formula	system	method	remark	quadrupole interaction constant eQV_zz/h for zirconium-91 [MHz]	asymmetry of the EFG tensor	net unpaired spin inside the atomic Voronoi polyhedron [electrons]	s-orbital spin population in the atom's PAW sphere [electrons]	net p-electron spin within the atom's projector augmented-wave sphere [electrons]	N_d↑ − N_d↓ in the atom's PAW sphere [electrons]
baddeleyite (ZrO2)	N_O–Ga_Zr center, charge +1, spin 1/2, on the O site with 3 Zr at a mean 2.09 Å, about C1 symmetry, nucleus: Zr with 7 O at 2.01 to 2.38 Å and 1 N at 2.95 Å, 2.95 Å from the atom with the most spin	DFT-HSE06	this charge is never the stable one	-38.8	0.33	0.005	0.001	0.001	0.002